ordered BeSiP0.5As1.5 [C2, no. 5] by WC => E_form -0.25 eV atom⁻¹
Y6NiSiGe [P-6] by DFT (r2SCAN) => bulk elastic modulus 64 GPa
CrMnRuSb [F-43m], (110) surface, 4.3 Å film by DFT (PBEsol) => avg. NN distance rNN 2.622 Å, slab thickness d between the centres of the outermost atoms 2.986 Å, separation of the closest pair of atoms 2.572 Å
SrLaNiO4 [I4mm], (100) surface, 5.7 Å film by DFT (r2SCAN) => avg. NN distance rNN 2.103 Å, slab thickness d between the centres of the outermost atoms 4.335 Å, separation of the closest pair of atoms 1.858 Å